r2SCAN+rVV10 gives Li2GaAlO4 (space group P21) an E_B of the lowest-lying exciton with ionic screening included of 0.2931 eV, a lowest-exciton radius r_exc including lattice polarization of 4.7 Å, a relative weakening of the lowest-lying exciton's binding by ionic polarisation of 49 % and an energy below which phonons contribute 90% of the ionic screening of 109 meV. r²SCAN predicts that the barium cadmium sulfide BaCdS2 (space group #62) has an E_B of the lowest-lying exciton with ionic screening included of 0.0351 eV, a lowest-exciton radius r_exc including lattice polarization of 14.9 Å, an energy below which phonons contribute 90% of the ionic screening of 38 meV, a relative weakening of the lowest-lying exciton's binding by ionic polarisation of 70 % and a ratio of direct exciton binding energy to highest polar phonon energy of 0.92. r2SCAN+rVV10 predicts that K2SnSe3 (space group Cmce) has an E_B of the lowest-lying exciton with ionic screening included of 0.0817 eV, a lowest-exciton radius r_exc including lattice polarization of 11.3 Å, an energy below which phonons contribute 90% of the ionic screening of 32 meV, a relative weakening of the lowest-lying exciton's binding by ionic polarisation of 40 % and a ratio of direct exciton binding energy to highest polar phonon energy of 2.58. r2SCAN+rVV10 gives Na2GeSe3 (space group #14) an E_B of the lowest-lying exciton with ionic screening included of 0.0715 eV, a lowest-exciton radius r_exc including lattice polarization of 12.6 Å, an energy below which phonons contribute 90% of the ionic screening of 39 meV, a relative weakening of the lowest-lying exciton's binding by ionic polarisation of 44 % and a ratio of direct exciton binding energy to highest polar phonon energy of 1.84.